Ti₈Pb₃SiN₄ (space group R-3m, #166); BEEF-vdW; density of states within about 0.4 eV of the Fermi level 0.697 states/eV per atom
NbNi₇ (space group P-6m2, #187), Au_Ni defect (site 3 of 3), site fraction 1/21; DFT (LDA); density of states within about 0.4 eV of the Fermi level 1.321 states/eV per atom
CoNiAl (space group I4₁md, #109), Ge_Al defect (next to 2 Al, 6 Co and 4 Ni), doped with 12.5% germanium; DFT-r2SCAN; density of states within about 0.4 eV of the Fermi level 0.608 states/eV per atom; spin polarisation near the Fermi level -34.33 %; net spin moment of the cell 13.4 μB; largest spin moment on one atom 1.757 μB
MgRh₂Pt (space group P4/mmm, #123), Ru_Rh defect, site fraction 1/16; DFT-HSE06; density of states within about 0.4 eV of the Fermi level 0.490 states/eV per atom
TiRuSi (space group Pnma, #62), As_Si defect, site fraction 1/8; DFT-PBEsol; density of states within about 0.4 eV of the Fermi level 0.585 states/eV per atom
ordered W₀.₂Mo₀.₈N (space group P-6m2, #187); DFT-PBEsol; density of states within about 0.4 eV of the Fermi level 0.550 states/eV per atom
L12 Fe₃Ga (space group Pm-3m, #221), Sn_Ga defect, site fraction 1/8; DFT (LDA); density of states within about 0.4 eV of the Fermi level 0.803 states/eV per atom; spin polarisation near the Fermi level -27.59 %; net spin moment of the cell 54.48 μB; largest spin moment on one atom 2.285 μB
LaLuRh5B4 (space group Fmm2); MS-PBEl; density of states within about 0.4 eV of the Fermi level 0.308 states/eV per atom
Hf₂TiNbSi₈ (space group C222, #21), neutral Hf_Si defect (next to 3 Hf, 1 Nb, 9 Si and 1 Ti), simulation box of 36 atoms; rev-vdW-DF2; density of states within about 0.4 eV of the Fermi level 0.343 states/eV per atom
CrPt₆Ni (space group P4/mmm, #123), neutral V_Cr defect, simulation box of 32 atoms; DFT-r2SCAN; density of states within about 0.4 eV of the Fermi level 1.165 states/eV per atom; spin polarisation near the Fermi level -0.26 %; net spin moment of the cell 14.95 μB; largest spin moment on one atom 3.132 μB
Ti₂Ta₂AlC₃ (space group P3m1, #156), N_C defect (site 2 of 6), doped with 16.7% nitrogen; DFT (LDA); density of states within about 0.4 eV of the Fermi level 0.322 states/eV per atom
Sr₆PtBi₂ (space group P-62m, #189), neutral Sr_Bi defect, simulation box of 27 atoms; DFT-PBEsol; density of states within about 0.4 eV of the Fermi level 0.726 states/eV per atom
Sc3FeGa3Sn2 (space group P-62m), neutral Ga-on-Sc antisite, 27-atom cell; DFT-r2SCAN; density of states within about 0.4 eV of the Fermi level 0.327 states/eV per atom
Pt9Pd2Sb (space group P4/mmm), neutral Pd vacancy, 24-atom cell; DFT-PBEsol; density of states within about 0.4 eV of the Fermi level 1.106 states/eV per atom
Sc₃Zr₅N₈ (space group R-3m, #166), neutral V_Zr defect (site 2 of 3), simulation box of 32 atoms; HSEsol; density of states within about 0.4 eV of the Fermi level 0.180 states/eV per atom
ordered Nb₃Sn₀.₅Ge₀.₅C (space group Amm2, #38); DFT-PBEsol; density of states within about 0.4 eV of the Fermi level 0.505 states/eV per atom; energy of mixing from Nb3SnC and Nb3GeC in the Cmcm structure 9.663 meV/atom